Calculated properties

When gaseous BiH2(NEt2) is calculated with PBE0-D3(BJ), the shortest Bi–H bond distance between the central atom and a ligand is 1.789 Å, the max. Bi-H bond length (central atom to ligand) is 1.808 Å, the Bi-N bond distance, center to ligand is 2.140 Å, the q(Bi) of the central atom, IAO is 0.57 e and the net atomic charge of the central bismuth atom by Bader partitioning is 1.06 e.